{"compound": "TiSi2C3", "space_group": "P3m1", "system": "at 15 GPa", "method": "PBEsol+DMFT", "largest persistent d-electron local moment in the paramagnet [Bohr magnetons]": 0.044, "max. instantaneous d moment [Bohr magnetons]": 1.474}
{"compound": "ReNb5", "space_group": "P4/mmm", "method": "PBEsol+DMFT", "largest persistent d-electron local moment in the paramagnet [Bohr magnetons]": 0.111, "max. instantaneous d moment [Bohr magnetons]": 1.740, "effective mass enhancement": 1.095}
{"compound": "VTl3Se4", "space_group": "I-43m", "method": "PBEsol+DMFT", "largest persistent d-electron local moment in the paramagnet [Bohr magnetons]": 0.048, "max. instantaneous d moment [Bohr magnetons]": 1.769}
{"compound": "CoFe2Ge", "space_group": "P4/mmm", "system": "-0.5% biaxial strain in the (100) plane", "method": "PBEsol+DMFT", "largest persistent d-electron local moment in the paramagnet [Bohr magnetons]": 1.974, "max. instantaneous d moment [Bohr magnetons]": 2.409}
{"compound": "NbMnTe4", "space_group": "P2/m", "method": "PBEsol+DMFT", "largest persistent d-electron local moment in the paramagnet [Bohr magnetons]": 3.513, "max. instantaneous d moment [Bohr magnetons]": 3.676}
{"compound": "TiNbB4", "space_group": "Pmmm", "system": "1 + 1 superlattice", "method": "PBEsol+DMFT", "largest persistent d-electron local moment in the paramagnet [Bohr magnetons]": 0.066, "max. instantaneous d moment [Bohr magnetons]": 1.673, "effective mass enhancement": 1.077}
{"compound": "Al2Co3", "space_group": "R-3m", "method": "PBEsol+DMFT", "largest persistent d-electron local moment in the paramagnet [Bohr magnetons]": 0.531, "max. instantaneous d moment [Bohr magnetons]": 1.473, "effective mass enhancement": 1.906}
{"compound": "MoW4Ta2", "space_group": "R-3m", "method": "PBEsol+DMFT", "largest persistent d-electron local moment in the paramagnet [Bohr magnetons]": 0.052, "max. instantaneous d moment [Bohr magnetons]": 1.706, "effective mass enhancement": 1.011}
{"compound": "SnAlMn", "space_group": "Pnma", "system": "+1.6% biaxial strain in the (001) plane", "method": "PBEsol+DMFT", "largest persistent d-electron local moment in the paramagnet [Bohr magnetons]": 0.825, "max. instantaneous d moment [Bohr magnetons]": 2.083}
{"compound": "infinite-layer CuCaO2", "system": "+3% biaxial strain in the (100) plane", "method": "PBEsol+DMFT", "largest persistent d-electron local moment in the paramagnet [Bohr magnetons]": 0.237, "max. instantaneous d moment [Bohr magnetons]": 0.792, "effective mass enhancement": 2.078}
{"compound": "Ti2HfN2", "space_group": "C2/m", "method": "PBEsol+DMFT", "largest persistent d-electron local moment in the paramagnet [Bohr magnetons]": 0.084, "max. instantaneous d moment [Bohr magnetons]": 1.505, "effective mass enhancement": 1.142}
{"compound": "Hf3MoC4", "space_group": "Pm-3m", "method": "PBEsol+DMFT", "largest persistent d-electron local moment in the paramagnet [Bohr magnetons]": 0.140, "max. instantaneous d moment [Bohr magnetons]": 1.748, "effective mass enhancement": 1.057}